Formula, Space group, System, Functional, Remark, Result
H₂O on Mo(110) with 2.7 preadsorbed CH₂CHCH₂ per nm², -, 1.12 nm² cell, rev-vdW-DF2, this method missed its lab check on clean surfaces, adsorption energy (negative if bound) -0.53 eV; change in adsorption energy from the clean surface (positive if weaker) 0.15 eV
"bare NiSi(010), in the setting Pnma, whose b is the shortest axis", -, "etch step SF6(g) → 2 F (each on 1 Si) + SF4 (on 1 Ni), where the SF4 is held only through its F, with no bond from its S to the surface (SF6 breaking its S-F bond), 1.13 nm² cell", transition-state theory on r2SCAN+rVV10, "not checked against measurements; a structure isn't fully relaxed; the surface is metastable, as it has a lower form", "log10 of the rate of crossing the barrier in s⁻¹ (from the gas at 1 Torr, per free site, 25 °C) 1.7; log10 of the rate of crossing the barrier in s⁻¹ (from the gas at 1 Torr, per free site, 250 °C) 2.7; log10 of the rate of crossing the barrier in s⁻¹ (from the gas at 1 Torr, per free site, 600 °C) 3.4; log10 of the rate constant of crossing the barrier in s⁻¹ (from the adsorbed state, 25 °C) 8.3; log10 of the rate constant of crossing the barrier in s⁻¹ (from the adsorbed state, 250 °C) 10.6; log10 of the rate constant of crossing the barrier in s⁻¹ (from the adsorbed state, 600 °C) 11.9"
Hf₀.₅Zr₀.₅O₂ (polar orthorhombic Pca2₁) doped with Ca on 3.12% of the cation sublattice and charge-balanced by vacancies on 1.56% of O sites, -, "(001) film at +3% biaxial strain, one quasi-random Zr16Hf15CaO63 cell, single domain, axis 1 the long one and 3 along the polarization as counted from fluorite", GGA-PBEsol, not checked against measurements, elastic constant C11 145 GPa; elastic constant C22 318 GPa; elastic constant C33 314 GPa; elastic constant C23 92 GPa; elastic constant C13 43 GPa; elastic constant C12 24 GPa
amorphous WO₃ with 4.1 × 10¹⁴ OH/cm² (model of W native oxide), -, "reaction RuCpEt(CO)2 → Ru(C5H5)Et(CO)* + CO (RuCpEt(CO)2 = dicarbonyl(cyclopentadienyl)(ethyl)ruthenium), 1.46 nm² cell", r2SCAN+rVV10, "may be too low, as electrons probably enter the slab's coarsely sampled conduction band; one patch of a glass that a learned potential made", length of the new Ru-O bond in the product 1.99 Å
gas-phase reaction Ga(OtBu)3 + H2O → Ga(OH)(OtBu)2 + tBuOH, -, -, ωB97M(2)//PBE0-D3(BJ), not checked against measurements, reaction enthalpy at 298 K 6.9 kJ/mol
amorphous In-Ga-Zn-O (In:Ga:Zn = 1:3:2), -, "O atom (neighbours Ga at 1.82 Å (which has 3 O), In at 2.08 Å (5 O), In at 2.14 Å (6 O); 3.2 Å from the defect) at an O vacancy holding one H (charge 0; as H on metal; the missing O was bonded to 1 In, 1 Ga and 1 Zn; nearest metals Zn at 1.8 Å, Ga at 1.8 Å, In at 2.5 Å, Ga at 3.1 Å and Zn at 3.2 Å)", LAK on r2SCAN geometries, not checked against measurements; a learned potential made the glass; this form is never the stable one in HSE06, isotropic ¹⁷O hyperfine coupling -47.2 MHz; principal ¹⁷O hyperfine value (smallest in size) -37.7 MHz; principal ¹⁷O hyperfine value (middle in size) -38.0 MHz; principal ¹⁷O hyperfine value (largest in size) -65.8 MHz
monoclinic Al₇BN₈, "Cm, #8", "Mo at the B position, an ordered alloy", r2SCAN with HSE06 band edges, less sure for a partly filled d or f shell; the host's gap may be too narrow, transition level above valence band (+2/+1) 1.55 eV; transition level below conduction band (+2/+1) 3.53 eV; transition level above valence band (+1/0) 3.45 eV; transition level below conduction band (+1/0) 1.63 eV; transition level above valence band (0/-1) 3.92 eV; transition level below conduction band (0/-1) 1.17 eV
amorphous InGaZnO4 of low density (5.24 g/cm³), -, "O atom (bonded to 1 Ga and 2 Zn; 3.37 Å from the defect) at interstitial H (charge -1; as a hydroxyl; nearest metals Ga at 2.5 Å, Ga at 2.7 Å, In at 2.7 Å, Ga at 3.3 Å and Zn at 3.3 Å)", r²SCAN, "such values missed their lab check; a learned potential made the glass; metals trap two of the electrons, and in HSE06 such forms are almost never as stable as charge +1; includes a lasting rearrangement of the glass", quadrupole coupling C_Q of ¹⁷O 5.15 MHz; field-gradient asymmetry η 0.20
the gas-phase protolysis GeH4 + HCOOH → GeH3OCHO + H2, -, -, ωB97M-V//ωB97X-D3(BJ), this method missed its lab check on activation energies, "activation enthalpy at 298 K (from separated reactants, singlet path) 153.7 kJ/mol"
amorphous In-Ga-Zn oxide (In:Ga:Zn = 2:3:1), -, "O atom (bonded to 3 Ga; 2.63 Å from the defect) at an O vacancy holding one H (charge +1; as H on metal; the missing O was bonded to 1 In and 2 Ga; nearest metals Ga at 2.0 Å, In at 2.0 Å, Ga at 2.4 Å, Ga at 3.5 Å and Zn at 3.5 Å)", r²SCAN, "not checked against measurements; a learned potential made the glass; without the cell's charged background, about 0.2 eV higher per unit of positive charge; with the core hole its sign may differ", initial-state O 1s binding-energy shift (relative to its element's mean in the defect-free film) -0.46 eV; initial-state O 1s binding-energy shift (relative to the same atom without the defect) 0.26 eV
O interstitial in amorphous In-Ga-Zn-O (In:Ga:Zn = 1:3:6), -, "at a site where it rests at charge 0 as a peroxide ion, with O bonded to Ga at 1.92 Å, Zn at 2.13 Å, Zn at 2.19 Å, and O bonded to Zn at 2.08 Å, Ga at 2.08 Å", HSE, "a learned potential made the glass; not checked against measurements, and a related check on crystals missed; a single hole may be bound too weakly; one site in one model; a lower form of another sort isn't counted", transition level below conduction band (0/-1) 0.83 eV; transition level above valence band (0/-1) 1.75 eV
amorphous In-Ga-Zn oxide (In:Ga:Zn = 2:1:1), -, "O atom (bonded to 3 In; to 3 In and 1 Ga without the defect; 1.45 Å from the defect) at interstitial H (charge -1; as a hydroxyl; nearest metals Ga at 2.4 Å, In at 2.7 Å, In at 2.7 Å, In at 2.8 Å and In at 2.8 Å)", HSE06 on r2SCAN geometries, "such values missed their lab check; a learned potential made the glass; metals trap two of the electrons, and in HSE06 such forms are almost never as stable as charge +1", quadrupole coupling C_Q of ¹⁷O 3.69 MHz
adsorbate-free Ge(001)-(2×1), -, "reaction SiH4(g) → SiH3* + H* (dissociative adsorption; SiH3 goes to the Sn atom and H to the Ge atom) at the two atoms of one dimer (bare Ge and bare Sn), 2.56 nm² cell", RPBE//r2SCAN+rVV10, not checked against measurements, "adsorption energy before reaction (negative if bound) 0.09 eV; reaction energy (from the separated reactants to the product, at the best site found) -0.56 eV"
cleavage of the Si–H bond in the Si(SiH₃)₂(OH)–H cluster model of silicon by F⁻ in aqueous solution, -, "3 further explicit waters, etchant at 1 mol/L, associative path", DLPNO-CCSD(T)/CBS//B3LYP-D4 plus ωB97M-V/SMD solvation, this method missed its lab check; the change with temperature is unreliable, "log10 of the Eyring rate per bond in s⁻¹ (80 °C, 1 mol/L of etchant) -2.8"
atomic Ir adsorbed on Al/Ir-terminated IrAl(110), -, -, rev-vdW-DF2, -, net Bader charge on the adsorbate -1.11 e; work function change on adsorption (one adsorbate per 1.02 nm²) -0.16 eV; highest harmonic wavenumber of the adsorbate 146 cm-1
gaseous BH3(OH2), -, name: aquatrihydridoboron, PBE0-D3(BJ)//ωB97X-D3(BJ), not checked against measurements, vertical ionization energy 10.93 eV; adiabatic ionization energy 9.29 eV